DFT results

At the r2SCAN+U level, Ca2Co(BO3)2 (C2/m) shows a maximum integrated spin magnetization within an atomic sphere of 2.63 Bohr magnetons.